compound & space group & expt. & method & remark & formation energy [eV per atom] \\
\hline
Co-Ni-Al compound Co4Ni2Al9 & R3, #146 & - & r²SCAN & - & -0.48 \\
Co2CaB2N & I4/mmm, #139 & - & HSE06 & doubtful: it includes the strain energy of another functional's geometry & -0.44 \\
H-type lanthanum disilicate & - & - & r²SCAN & - & -3.49 \\
Ba3PdO4 (barium palladium oxide) & I4/mmm, #139 & - & r²SCAN & - & -2.30 \\
Ti6C3SO & C2, #5 & - & GGA-PBEsol & - & -1.34 \\
Cd3Pb2Sn3S8 (cadmium lead tin sulfide) & Pmm2, #25 & - & SCAN+rVV10 & doubtful: it includes the strain energy of another functional's geometry & -0.54 \\
Mn-Ni-Al compound MnNi2Al3 & P4/mmm, #123 & - & LDA & doubtful: it includes the strain energy of another functional's geometry & -0.54 \\
Ta2NbGaN & Cmc21 & - & GGA-PBEsol & - & -0.76 \\
Hg2CdSeTe2 & Imm2, #44 & - & HSE06 & doubtful: it includes the strain energy of another functional's geometry & -0.41 \\
dicopper tin trisulfide & Cmc21, #36 & Cu2SnS3 (phase not stated): formation enthalpy -263.79 kJ/mol (298 K, from measured reaction enthalpy plus reference data) & MACE-MPA-0+D3(BJ) (machine-learned potential) & - & -0.40 \\
Ag2Te2Se & C2/m, #12 & - & r²SCAN & doubtful: it includes the strain energy of another functional's geometry & 0.00 \\
B5N4P & I-4 & - & PET-OMAD-S (machine-learned potential) & - & -0.84 \\
ScAu2Si & Cmcm & - & BEEF-vdW & doubtful: it includes the strain energy of another functional's geometry & -0.46 \\
Pt-Au-Ag compound PtAu4Ag4 & I4/mmm, #139 & - & SOGGA & doubtful: it includes the strain energy of another functional's geometry & -0.02 \\
Au-Ag-In-Sn compound Au2Ag4InSn3 & Amm2, #38 & - & PET-OMat-S (machine-learned potential) & - & -0.02 \\
Br2ICl & C2/m, #12 & - & rev-vdW-DF2 & - & -0.38 \\